Calculated properties

Within ωB97M-V/SMD//B3LYP-D4, the aqueous cleavage of the Si-O bond of SiF-O at a corner of the cage Si4O6, whose other corners bear H (a cluster model of SiO2) by HF (3 further explicit waters, etchant at 1 mol/L, an alternative to the lowest path found, associative path) (remark: this method missed its lab check; rough, as a constrained structure stands in for a saddle) is found to have a Gibbs free energy of activation ΔG‡ at 25 °C for the greatest climb from the reactants or any previously reached minimum of 39.3 kJ/mol. P replacing O (PO) in rock-salt magnesia (charge -1, atom: O with 6 Mg at 2.04 to 2.19 Å, 3.1 Å from the defect) was studied in r²SCAN, where its O Bader charge q (ground state) equals -1.67 e and its defect-induced change in the Bader charge on oxygen equals 0.00 e. Migration of the H interstitial in fcc iridium (path: the lowest for long-range travel) was studied in RPBE (remark: the same calculation in PBEsol missed its lab check), where its ΔV_m (> 0 if the migration barrier rises under compression) equals 1.2 Å3, its dE_m/dε for in-plane biaxial strain, (111) plane (ε > 0 in tension, min. over orientations) equals -88 meV/%, its highest slope of migration energy vs. tensile biaxial strain in the (111) plane among hop orientations equals -22 meV/% and its strain derivative of the migration barrier for uniaxial stress along [100] (tensile strain positive) equals -11 meV/%. Within r²SCAN, a free-standing 1.46 nm diameter [111] nanowire of PtAl in P213 (98 atoms per repeat, as Al49Pt49) (remark: not checked against measurements) is found to have an energy per atom relative to the bulk crystal at 0 K of 0.519 eV atom⁻¹ and an excess energy per unit nominal surface area at 0 K of 2.10 J/m2. Within r2SCAN + Landauer transport, W_Al at the Σ5(310)[001] STGB in RuAl (CsCl structure) (1.18 solute atoms per nm²) (remark: this method missed its lab check on pure metals' clean boundaries; the solute hardly binds there; the solute's site lies off the boundary plane; may not be converged) is found to have an added area-specific resistance vs. the undoped boundary of 0.030 fΩ m², a specific resistance of 2.43 fΩ m², an average reflection probability R of 76.0 % and a conductance per area from the Landauer formula of 0.3133 ×10¹⁵ S/m². Within CCSD(T)//ωB97X-D3(BJ), the gas-phase electron-impact dissociative ionization e + SiFClI → SiFCl⁺ + I + 2e (remark: not checked against measurements) is found to have a minimum energy thermochemically required for the reaction at 0 K of 11.31 eV. Within HSE06 on r2SCAN geometries, an O atom (bonded to 2 In and 1 Ga; 3.57 Å from the defect) at interstitial H (charge -1; as H on metal; nearest metals In at 1.7 Å, In at 3.1 Å, In at 3.3 Å, Ga at 3.6 Å and Zn at 3.7 Å) in amorphous In-Ga-Zn-O (In:Ga:Zn = 3:1:2) (remark: such values missed their lab check; a learned potential made the glass; usually not the lowest form at this charge) is found to have an oxygen-17 quadrupolar coupling C_Q of 6.42 MHz. Within RPBE//rev-vdW-DF2, *SiH2 → *SiH + *H on TaSi2(10-12) (Si-terminated) is found to have a forward activation barrier from the adsorbed reactant of 0.03 eV. decomposition of surface-bound Ni(PF3) to Ni* and PF3* on Al/Ni-terminated NiAl (110) was studied in r2SCAN+rVV10//rev-vdW-DF2 (remark: the same calculation in rev-vdW-DF2 missed its lab check; an earlier saddle may be higher; the saddle is mainly another motion than the bond's breaking), where its forward activation barrier from the adsorbed reactant equals 0.71 eV. An O atom (bonded to 1 In and 3 Zn; 3.23 Å from the defect) at an O vacancy (charge 0; the missing O was bonded to 2 In and 2 Zn; nearest metals Zn at 1.7 Å, In at 1.8 Å, In at 2.1 Å, Zn at 2.9 Å and Zn at 3.5 Å) in a-InZnO (In:Zn = 1:2) was studied in HSE06 on r2SCAN geometries (remark: such values missed their lab check; a learned potential made the glass; it may ionize in a larger cell), where its oxygen-17 quadrupolar coupling C_Q equals 1.63 MHz. Sc replacing In (ScIn) in ZB indium(III) phosphide (neutral) was studied in PBEsol (partly with r2SCAN force constants) + T-matrix and Boltzmann transport (remark: the same calculation in r2SCAN missed its lab check), where its lattice thermal conductivity at 300 K for a defect concentration of 1 × 10¹⁷ cm⁻³ equals 51.0 W/(m K), its phonon thermal conductivity at 300 K and a defect density of 1 × 10¹⁸ cm⁻³ equals 49.8 W/(m K), its κ_ph (T = 300 K, n_def = 1 × 10¹⁹ cm⁻³) equals 41.2 W/(m K), its κ_L at 300 K with 1 × 10²⁰ defects/cm³ equals 21.6 W/(m K) and its lattice thermal conductivity at 300 K for a defect concentration of 1 × 10²¹ cm⁻³ equals 8.81 W/(m K). Within r2SCAN+rVV10, the reaction Ta-O + H2O → Ta-OH + H-O of one molecule with one Ta-O bond in vitreous Ta2O5 (at one 2.06 Å bond picked for a low transition state, with the attacked Ta bonded to 5 O, and the leaving O to 2 Ta at an angle of 139° to the bond, before the molecule comes) (remark: a learned potential made the glass) is found to have a QTAIM charge of the attacked Ta center of 2.92 e and a Bader charge on the leaving O atom of -1.13 e. Within PBEsol ΔSCF on r2SCAN+rVV10 geometries, a C atom (in C2F3O2; bonded to 3 F and C) of reacted CF3COOH (split into C2F3O2 (on Ti) and H (on N)) on bare, unpassivated (100) TiN (coverage 0.86 per nm²) (remark: not checked against measurements; other products may be lower; a charge-transfer final state, so the main line may lie higher) is found to have a C 1s binding energy shift with respect to C bound to 3 F and another C in gaseous CF3COOH (adsorbate-free surface's work function added) of -3.78 eV. O_i in an m-ZrO2(010) stack between TiN(001) electrodes with 5.5 O/nm² in excess (1.8 Å from the electrode's outer plane at interface 2, 9.2×10¹³ per cm²) was studied in LAK (remark: one site in one model; the defect moves or rebonds away from this site), where its electrons donated by the defect to the electrode (Bader) equals -0.90 and its net Bader charge of the O atom equals -1.13 e. the reaction Ta(N(CH3)2)3(NH)* → Ta(N(CH3)2)3* + NH* on N-terminated ε-TaN(10-11) was studied in RPBE//rev-vdW-DF2 (remark: the saddle has no imaginary mode on a rigid slab), where its forward activation barrier from the adsorbed reactant equals 1.29 eV. Within TASK, V_O defect in the interface region of a-Al2O3 on a-InGa3Zn2O8 (1.2 Å into the amorphous Al2O3 from interface 1, at a site bonded to 2 Al + 1 Ga) (remark: one site in one model; a metastable level in HSE06; includes a wider rearrangement of the stack; not converged with the cell's size; the same calculation in HSE06 missed its lab check) is found to have a (+1/0) charge transition level above the a-InGa3Zn2O8 VBM of 1.98 eV. Within TASK on r2SCAN geometries, InP (F-43m) with Si on 3.12% of the In sites (6.1×10²⁰ cm⁻³) (periodic array of neutral dopants, at the undoped r2SCAN+rVV10 lattice, no spin-orbit coupling) (remark: not checked against measurements) is found to have a number of free electrons per dopant atom of 1. Within ωB97M-V//ωB97X-D3(BJ), gaseous Cu(acac)(OH2)⁺ (cation of: (acetylacetonato)(aqua)copper) (remark: a structure keeps a stray imaginary mode) is found to have a ground-state spin multiplicity (2S + 1) of 2. A surface Mo atom (bonded to O and 10 Mo, and to S of the adsorbate; 1.1 Å below the adsorbate-free surface's top heavy atom) beside intact adsorbed EtSH on Mo(110), with half a layer of O in threefold hollows (2×1) (coverage 0.89 per nm²) was studied in r2SCAN on r2SCAN+rVV10 geometries (remark: at best metastable, as a reacted form is lower), where its ground-state QTAIM charge of Mo equals 0.49 e and its Mo Bader charge (core-hole state, incl. hole charge) equals 0.04 e. Within optB88-vdW//rev-vdW-DF2, RuO(CH2CHCHCH2)* → RuO* + CH2CHCHCH2* on Ru(10-15) (remark: this method puts whole depositions too far uphill; a bond is so stretched that an adsorbate may be little more than its pieces) is found to have a surface reaction energy ΔE, each adsorbate in its own cell of -0.61 eV. Within HSE06 on r2SCAN+rVV10 geometries, a t-ZrO2 (110) slab in vacuum (P42/nmc, 6 cation layers) (indexed on a 3.6 × 3.6 × 5.2 Å cell, with 1 H2O taken up on each face per 26 Å² cell) (remark: the same calculation in r2SCAN+rVV10 missed its lab check; it may have no barrier to the lower form; only metastable) is found to have a specific surface energy (mean of both faces, relative to the crystal and free H2O at 0 K) of 0.78 J/m2 and an E_ads per H2O on the clean slab (negative if exothermic) of -1.658 eV. A vacancy of O next to a vacancy of O in HfO2 in Pca21 (in its lowest form at each charge) was studied in HSE (remark: not checked against measurements), where its charge-state -2 relaxation volume, Fermi level pinned to the valence band edge equals -0.5 Å3, its Ω_rel for q = -2 with E_F at the conduction-band minimum equals -3.3 Å3, its change in formation energy per unit tensile biaxial strain in the (001) plane for charge state -2 with the Fermi level at the valence band maximum equals 59 meV/% and its rate of change of formation energy with axial tensile strain, stress applied along [100] only, charge -2, electron chemical potential at the valence band maximum equals 93 meV/%. Within PBEsol + transition-state theory with r2SCAN vibrations, Pd2Al3 in P-3m1 (0.2 at.% excess Al) (remark: the same calculation in r2SCAN missed its lab check on diffusion in compounds; a lower path may exist) is found to have an in-plane (basal) diffusion activation energy Q at 300 °C for net transport of entire formula units (not tracer diffusion) of 2.91 eV, a common logarithm of the basal-plane net-transport diffusivity (not the tracer value) of whole formula units in cm²/s at 100 °C of -35.0, a common logarithm of the basal-plane net-transport diffusivity (not the tracer value) of whole formula units in cm²/s at 300 °C of -22.9 and a common logarithm of the basal-plane net-transport diffusivity (not the tracer value) of whole formula units in cm²/s at 400 °C of -19.1. Bis(cyclopentadienyl)ruthenium adsorbed on a full inhibitor layer of 3-hexyne (bound by hexyne → C6H9* + ½ H2; 2.7 per nm²), less one molecule per cell, on bare (111) face of copper (1.48 nm² cell) was studied in rev-vdW-DF2//r2SCAN+rVV10 (remark: not checked against measurements), where its ΔE_ads for the molecularly adsorbed state (negative = stable) equals -0.74 eV.